Computed values

VPdS2 (P-6m2) by MACE-MPA-0 (machine-learned potential) -> bulk modulus B 92 GPa
TaTiSi (P-62m), on the lattice of TaMoSi by OFR2 -> DOS near EF (about ±0.2 eV) 0.794 states/eV per atom
Ni₆PtPd (No. 8) by GGA-PBEsol -> net spin moment 0.6 μB per atom
ZrTiCo₂ (No. 225) by GGA-PBEsol -> min. optical phonon freq. at Γ (imag. as negative) 132.0 1/cm
Ba3ZnAs2O (P4/mmm), at 1 GPa by PET-MAD-S 1.6 (machine-learned potential) -> cell volume per atom 32 A^3/atom
Zn₄SeTe₂S (No. 8), +1.6% strain applied along the [001] axis by MACE-MPA-0 (machine-learned potential) -> cell volume per atom 26 A^3/atom
HfSn5N8 (R-3m) by AM05 -> CBM effective mass 0.12 mₑ
Ta₂NbGe₂ (No. 127) by r²SCAN -> density 12.02 g cm⁻³, mean nearest-neighbour (NN) spacing 2.621 Å, a-axis length 6.837 Å, length of lattice vector c 3.546 Å, average Ta-site bond length (6 nearest neighbors) 2.687 Å
CaPbTeO₆ (No. 149), at the lattice parameters of SrPbTeO₆ by TASK -> computed band-gap energy 2.7 eV
AlB₄NP₄ (No. 160) by MS2 (remark: doubtful: it includes the strain energy of another functional's geometry) -> E_form -0.2 eV/atom
orthorhombic magnesium silicon nitride (No. 33), pressurized to 4 GPa by r²SCAN -> direction-averaged hole mass mh (harmonic mean) 1.403 mₑ, median photon energy hν for optical transitions 10.05 eV
NpMn₂Si₂ (No. 139) by GGA-PBEsol -> net spin moment 1.4 μB per atom